Simulation summary

| compound | space group | case | theory | remark | ⁹¹Zr isotropic hyperfine coupling constant [MHz] |
|---|---|---|---|---|---|
| monoclinic ZrO₂ | P2₁/c, #14 | complex formed by Nb incorporated on the Zr sublattice and the F interstitial, charge -1, spin 1/2, about C1 symmetry, nucleus: Zr with 7 O at 2.04 to 2.30 Å, 3.8 Å from the atom with the most spin | PBEsol on HSE06 geometries | hardly checked against measurements for such a metal; the isotropic part is numerically unsure by about 3 MHz; the isotropic part lacks core polarization | -7.72 |